DFT results

With PBEsol+D3(BJ), we obtain for Si substituting for As in B3BiAsSb (P3m1) (1 in 4) (remark: doubtful: it includes the strain energy of another functional's geometry) a substitutional energy of 0.04 eV.